DFT results

Q: What does r2SCAN+rVV10 give for Ruddlesden-Popper K3Mn2F7?
A: The volume is 15.4 Å³ per atom.

Q: What does DFT (r2SCAN) give for Na3PtAg2Sn3 (space group No. 189)?
A: The volume is 22.6 Å³ per atom.